Computed values

Compound & System & Method & Remark & Result \\
\hline
diamond-cubic C & B–vacancy pair moving on the C sublattice, q=-1, unpaired electrons: 2 & RPA+ on r²SCAN's orbitals & The program warned of lost_moment; this method missed its lab check & ΔEm for three-dimensional migration 4.19 eV \\
monoclinic HfO2 & F diffusing interstitially, q=-1 & HSE06 & - & migration barrier within the (1 0 0) plane 1.48 eV \\